Compound & Symmetry & Case & Method & Remark & log10 of the oxygen solubility (atoms per host atom) at 100 °C & log10 of the oxygen solubility (atoms per host atom) at 400 °C & log10 of the oxygen solubility (atoms per host atom) at 800 °C \\
\hline
Ag & Fm-3m & vacancy-trapped oxygen, equilibrium vacancies, 1 bar H2O + 1 bar H2, compound formation excluded & PBEsol on rescaled r²SCAN geometries & not checked against measurements & -41.0 & -22.9 & -14.3 \\